{"compound": "bare m-ZrO2(-111) surface", "system": "surface Zr atom (bonded to 6 O, and to N of the adsorbate; 1.3 Å below the adsorbate-free surface's top heavy atom) beside intact adsorbed pyridine, coverage 0.75 per nm²", "method": "r2SCAN ΔSCF on r2SCAN+rVV10 geometries", "remark": "its lab check passed, but had no case like this; less sure for a transition metal in a compound", "XPS chemical shift of Zr 3d5/2 from the substrate component [eV]": -0.01, "Zr 3d5/2 core-level shift excluding final-state screening, relative to the same line of the substrate [eV]": -0.05, "final-state relaxation term in BE(Zr 3d5/2) − BE(substrate Zr 3d5/2) [eV]": 0.04}